First-principles data

According to r²SCAN+rVV10, the reaction 1/2 N2(g) → N(surface) on niobium (110) surface, bare before adsorption, with 3.3 × 10¹⁴ N atoms/cm² adsorbed (lateral cell area of 0.92 nm²) (remark: this method missed its lab check) has a mean ΔE<sub>rxn</sub> from zero up to this coverage of -3.12 eV and a mean ΔE<sub>rxn</sub> from 1.1 nm⁻² up to this coverage of -3.08 eV. At the RPBE//r²SCAN+rVV10 level, the reaction 1/2 Cl2(g) → Cl(surface) on rhodium (100) surface, bare before adsorption, with 20.9 × 10¹⁴ Cl atoms/cm² adsorbed (lateral cell area of 1.15 nm²) (remark: r2SCAN+rVV10 missed its lab check; a rebuilt layer, which a real surface needn't reach; r2SCAN+rVV10's magnetism here may be an artefact) shows a mean ΔE<sub>rxn</sub> from zero up to this coverage of -0.72 eV and a mean ΔE<sub>rxn</sub> from 13.9 nm⁻² up to this coverage of -0.29 eV. According to r²SCAN+rVV10, the reaction OH(surface) + 1/2 Cl2(g) → Cl(surface) + 1/2 O2(g) + 1/2 H2(g) on rearranged form of amorphous Al2O3 with OH, after replacing 3.6 OH per nm² by Cl (1.11 nm² cell) (remark: not checked against measurements; a rebuilt layer, which a real surface needn't reach; one patch of a glass that a learned potential made) has a mean ΔE<sub>rxn</sub> from zero up to this coverage of 1.38 eV. At the rev-vdW-DF2//r²SCAN+rVV10 level, the reaction HF(g) → HF(surface, split or whole) on GaN(0001), with three F for every four top Ga atoms, after adsorbing 7.6 HF per nm² (1.05 nm² cell) (remark: not checked against measurements; a rebuilt layer, which a real surface needn't reach; the polar slab has an unscreened field) shows a mean ΔE<sub>rxn</sub> from zero up to this coverage of -1.16 eV and a mean ΔE<sub>rxn</sub> from 5.7 nm⁻² up to this coverage of -0.97 eV. At the rev-vdW-DF2//r²SCAN+rVV10 level, the reaction H(surface) + 1/2 Br2(g) → Br(surface) + 1/2 H2(g) on Br-exchanged Ge(111):H (one H per top Ge atom) with 4.8 H per nm² converted to Br (lateral cell area of 1.25 nm²) (remark: r2SCAN+rVV10 missed its lab check on metals) shows a mean ΔE<sub>rxn</sub> from zero up to this coverage of -1.32 eV. According to rev-vdW-DF2//r²SCAN+rVV10, the reaction HBr(g) → HBr(surface, split or whole) on rearranged, initially bare monoclinic ZrO<sub>2</sub>(001) surface at an adsorbed HBr coverage of 0.9 nm⁻² (lateral cell area of 1.07 nm²) (remark: not checked against measurements) has a mean ΔE<sub>rxn</sub> from zero up to this coverage of -2.57 eV. According to RPBE//r²SCAN+rVV10, the reaction H(g) → H(surface) on diamond(111), with one H on each top C atom, after adsorbing 13.7 H per nm² (lateral cell area of 0.88 nm²) (remark: r2SCAN+rVV10 missed its lab check on metals; a rebuilt layer, which a real surface needn't reach) has a mean ΔE<sub>rxn</sub> from zero up to this coverage of -2.45 eV.